monoclinic CaAu2Sn2 in P2_1/m, no. 11 / DFT-r2SCAN / mean distance between the calcium site and the 18 closest atoms 3.684 angstrom